Simulation summary

PET-MAD, in a cluster expansion on structures that the potential relaxed and DFT didn't gives Ag2MgGeSe4 (space group I-4) (pair: Ag Mg) a disordering temperature by a learned potential's cluster expansion of 680 K, a temperature of full disorder by a learned potential's cluster expansion of 2280 K, a share of antisites at 1000 K by a learned potential's cluster expansion of 54.3 % and an ordering energy by a learned potential's cluster expansion of 23 meV per atom.
r2SCAN+rVV10 predicts that Mg5In3 (space group Fmmm) has a density of 4.34 g/cm³, an energy above competing phases of 9 meV/atom, a cohesive energy of 2.25 eV/atom and a states at Fermi level of 0.35 per eV per atom.
r²SCAN gives BaGeO3 (space group P21/c) a bulk modulus of 67 GPa.
r²SCAN predicts that Pd$_{7}$Fe$_{5}$ (space group P4/mmm) has a mean energy of a set of vacancies of 1.25 eV.
r2SCAN+rVV10 predicts that the (211) surface of ordered PbZr$_{0.5}$Ti$_{0.5}$O$_{3}$ (space group P4mm) has a surface energy of 1.2 J/m2.
r2SCAN+U gives CrTm$_{3}$O$_{6}$ (space group R$\bar{3}$) a bulk modulus of 175 GPa.
r²SCAN gives the (01$\bar{1}$2) surface of GdBaO$_{2}$ (space group R$\bar{3}$m) a surface energy of 0.6 J/m2.
r2SCAN+rVV10 predicts that the (100) surface of Cu2InAlS4 (space group I-4) has a surface energy of 1.2 J/m2.
RPA, on RPBE's structures gives the (001) surface of GaPt$_{5}$Zr (space group P4/mmm) an adsorption energy of CO in the RPA of -1.12 eV.
HSE predicts that Ba4Mo3O10 (space group I4/mmm) has a density of 6.83 g/cm³ and an energy above competing phases of 10 meV/atom.
r2SCAN+U gives double perovskite MoMnBa$_{2}$O$_{6}$ a shear modulus of 68 GPa and a Young's modulus of 175 GPa.
r²SCAN predicts that Zr4C3Bi (space group P63/mmc) has a mean surface energy of the equilibrium shape of 1.30 J/m², a share of the equilibrium shape on its main form of face of 47 %, a flatness of the equilibrium shape of 1.921, an elongation of the equilibrium shape of 1 and a formation energy of a 5 nm particle of -0.702 eV per atom.
HSE gives Ga$_{20}$La$_{12}$O$_{47}$S (space group P1) a net magnetic moment of 0.0 μB/atom.
r²SCAN predicts that GaNi$_{5}$As$_{2}$ (space group Immm) has a formation energy of -0.3 eV/atom.
r2SCANh gives WSn$_{7}$Ag$_{16}$Te$_{8}$S$_{16}$ (space group Fmm2) a formation energy of -0.3 eV/atom.
r2SCAN+rVV10 predicts that stannite CdAg$_{2}$GeSe$_{4}$ has a volume of 26 Å³/atom.
G0W0 with spin-orbit coupling predicts that Ag2MgGeTe4 (space group I-42m) has a theoretical band gap of 0.7 eV.
Measurements on Ba2Ge2Se5 (orthorhombic) find a density of 5.113 g/cm³ (calculated from X-ray cell). r2SCAN+rVV10 predicts that Ba$_{2}$Ge$_{2}$Se$_{5}$ (space group Pnma) has a density of 5.11 g/cm³, an energy above competing phases of -10 meV/atom and a cohesive energy of 4.21 eV/atom.
r2SCAN+rVV10 gives AlSrSiH (space group P3m1) a formation energy of -0.5 eV/atom.
HSE gives ordered Ba$_{0.25}$Sr$_{1.75}$Ti$_{3}$O$_{8}$ (space group Cm) a net magnetic moment of 0.0 μB/atom.
r²SCAN gives Mo$_{2}$Sc$_{3}$Ge$_{3}$ (space group P6$_{3}$/mcm) a net magnetic moment of 0.0 μB/atom.
a calculation of effective masses (r2SCAN on HSE06+D3's structure, without spin-orbit coupling) predicts that 1T-HfS$_{2}$ (space group P$\bar{3}$m1) has a mean hole mass of 0.65 mₑ, a hole mass in the lightest direction of 0.26 mₑ, a hole mass in the heaviest direction of 2.49 mₑ, a density-of-states mass of the holes of 1.65 mₑ, a holes' distance to the next band at their edge of 0.28 eV and a holes' least distance to the next band, among the states near their edge of 0.25 eV.
r²SCAN gives the (010) surface of monoclinic AlNbO4 (space group C2/m) a surface energy of 1.1 J/m2.
r²SCAN gives Ni$_{7}$Hf$_{2}$ (space group C2/m) a bulk modulus of 207 GPa.
r²SCAN predicts that SnAl$_{2}$Ti$_{5}$ (space group Fmmm) has a shear modulus of 61 GPa and a Young's modulus of 155 GPa.
r²SCAN predicts that OsCoTa (space group P6$_{3}$/mmc) has a density of 17.27 g/cm³, an energy above competing phases of 29 meV/atom, a cohesive energy of 7.16 eV/atom and a states at Fermi level of 0.44 per eV per atom.
r2SCAN+rVV10 gives Er2CoSn6 (space group Cmmm) an elongation of the equilibrium shape of 1.09, a flatness of the equilibrium shape of 1.01, a share of the equilibrium shape on its main form of face of 20 %, a mean surface energy of the equilibrium shape of 1.14 J/m², a formation energy of a 5 nm particle of -0.226 eV per atom and a sphericity of the equilibrium shape of 0.96.
PBEsol against the same mixture relaxed again predicts that ScAu2Al (space group Fm-3m) (compare: mixture) has an energy in PBEsol above the mixture of its competing phases of 1 meV per atom.
Measurements on BaAg2Sn2 (I4/mmm) find a density of 7.47 g/cm³ (ThCr2Si2 type, X-ray density, X-ray diffraction). r²SCAN predicts that BaAg2Sn2 (space group I4/mmm) has a density of 7.24 g/cm³, an energy above competing phases of -13 meV/atom and a states at Fermi level of 0.35 per eV per atom.
r²SCAN gives AlMo$_{2}$Ge$_{3}$ (space group P1) a volume of 15 Å³/atom.
r2SCAN+rVV10 predicts that BiAg$_{2}$CsS$_{3}$ (space group P2$_{1}$/c) has a formation energy of -0.6 eV/atom.
r²SCAN gives NaCl (space group P6$_{3}$/mmc) a net magnetic moment of 0.0 μB/atom.